DFT (PBEsol) run on La3Zn2Ga (space group P4/mmm), biaxially strained by -1.5% in the (100) plane (remark: without LO-TO splitting) finished: top optical phonon = 127 cm-1
DFT (r2SCAN) run on TaTiNb4Si4 (space group P4/m) finished: density = 7.562 g/cm³, mean distance to the nearest neighbour = 2.521 Å, lattice constant a = 6.686 Å, lattice constant c = 3.501 Å, mean distance from Ti to its 4 nearest neighbours = 2.612 Å, mean distance from Ta to its 4 nearest neighbours = 2.654 Å